* AlPS4 (C2/m), no spin: r2SCAN+rVV10 density ρ 2.54 g cm⁻³, cohesive energy 3.94 eV per atom
* IrPt2Zr (P4/mmm): r²SCAN incompressibility 258 GPa
* 3C-SiC (F-43m): derived from HSE06, and from the study of doping limits (r2SCAN, against HSE06's band edges) Fermi energy range ΔE_F between the two doping limits 5.16 eV
* SbSrZr (I4/mmm): r2SCAN+rVV10 (remark: the magnetic order is undecided) total magnetic moment per atom 0.07 μB per atom
* AlF3 (R-3): HSE06 calculated electronic band gap 9.65 eV; vs observed: AlF3 (R-3c): band gap 11.0 eV (approximate value)
* CePt12 (I4/mmm): PBEsol incompressibility 238 GPa
* CaCu2SiS4 (I-42m): r²SCAN cell volume per atom 19.6 Å³/atom
* Cs2MgSe4Sn (I-42m): r2SCAN+rVV10 density ρ 4.64 g cm⁻³, E_hull (compound itself excluded from the hull) 11 meV atom⁻¹, cohesive energy 3.40 eV per atom
* Mg7Zn8AlOF31 (Cm): r2SCAN+rVV10 enthalpy of formation -3.21 eV per atom
* Ca5Mn2O8 (Immm): r2SCAN+U maximum on-site magnetic moment 4.33 μB, magnetization 0.00 T, energy advantage of parallel spin alignment over the best alternative arrangement -1 meV per magnetic atom
* CMoTa (P-3m1): PBEsol cell volume per atom 12.9 Å³/atom
* Hf3N2Sb2 (R-3m): a learned potential, on a structure that the potential relaxed and DFT didn't equilibrium volume V_0 from ML force field relaxation only (no DFT relaxation) 17.40 Å³/atom, E_f (MLIP energy and geometry, not DFT-relaxed) -1.179 eV per atom, energy relative to competing phases from a machine-learning potential, on a geometry optimized with the potential but not with DFT 149 meV atom⁻¹